[HSE06 (partly with r2SCAN force constants) + T-matrix and Boltzmann transport] cubic boron monophosphide, Si substitutional on B, +1 charge state, excluding phonon scattering by free carriers (remark: the same calculation in r2SCAN missed its lab check on dopants that give free carriers): defect concentration giving ΔκL/κL,0 = −10% at 300 K = 7.4e+18 cm^-3, defect concentration giving ΔκL/κL,0 = −50% at 300 K = 1.7e+20 cm^-3
[r2SCAN with HSE06 band edges] YAl₃N₄ (Cm), Cr substitutional on Y, atomically ordered alloy (remark: a charge may not be stable; the carriers may be the host's own; this method missed its lab check): most positive stable charge = 3 e
[PBEsol on rescaled r2SCAN geometries] wolfram (Pm3̄n), F at a vacancy trap site, most stable of the nonequivalent W vacancy sites (remark: not checked against measurements): log₁₀ cv for 50% F trapping at 100 °C (cv in vacancies per host atom) = -45.8, log₁₀ cv for 50% F trapping at 400 °C (cv in vacancies per host atom) = -25.6, log₁₀ cv for 50% F trapping at 800 °C (cv in vacancies per host atom) = -16.2
[ωB97M-V//r2SCAN+rVV10] 1,3-dimethylimidazol-2-ylidene adsorbed on amorphous SiO2 with 4.1 OH per nm², coverage 0.69 per nm², reacted: C5H9N2 (with H from the surface, unbound) (remark: the same calculation in r2SCAN+rVV10 missed its lab check; one small patch, and a learned potential made the glass; the surface is metastable, as it has a lower form; other products may be lower): reaction energy for chemisorption from the gas, with reaction at the surface (negative = exothermic) = -2.14 eV